Simulation summary

crystal	symmetry	case	theory	remark	result
ScZr4Cu	P4/mmm	(110) surface, 6.7 Å film	r2SCAN meta-GGA	-	mean distance to the closest neighbouring atom 2.906 Å; slab thickness between the outermost nuclei 4.470 Å; minimum distance between any two atoms 2.752 Å
Y5Sc4In4	I4/m	(101) surface, 13.2 Å film	r2SCAN meta-GGA	-	near-Fermi-level density of states (DOS, window half-width ≈ 0.2 eV) 1.004 states/eV per atom
Sc$_{4}$Os$_{7}$Ge$_{6}$	#229	Ta on the Sc site, 1 in 8	r2SCAN meta-GGA	-	near-Fermi-level density of states (DOS, window half-width ≈ 0.4 eV) 0.629 states/eV per atom
Y$_{2}$ScInN$_{4}$	#25	P on the N site (next to 3 In, 2 Sc and 1 Y), 1 in 16	PET-MAD-S 1.6 (machine-learned potential)	-	ΔE$_{sub}$ 1.8 eV
Zn3SSe2	Cc	I substituting for S, 1 in 6	r2SCAN meta-GGA	-	cell parameter a 6.924 Å; unit-cell parameter b 12.00 Å; c-axis lattice parameter 6.898 Å; ⟨d⟩ from the doped site to its 4 NNs 2.794 Å; change in cell volume per atom 4.084 %
CaPd2Sn	-	(001) film, about 11 Å thick (on the ordered crystal's own axes)	HSE06 hybrid DFT	-	workfunction 2.9 eV
HfZr$_{3}$N	#221	neutral vacancy on the Zr sublattice, 40-atom cell, from the pure elements	SCAN+rVV10	doubtful: it includes the strain energy of another functional's geometry	formation energy 4.1 eV
magnesium orthogermanate(001) surface	#70	10.8 Å film	vdW-DF2	-	E$_{vac}$ − E$_{CBM}$ 4.3 eV